Computed values

Formula; Space group; System; Method; Volume per atom [Å³ per atom]
HfPtSi2; Pmc21; -3.6% biaxial strain in the (010) plane; r2SCAN meta-GGA; 15.9
BeZnSeTe; Pmm2; +1.2% biaxial strain in the (100) plane; PBE+D3(BJ); 22.7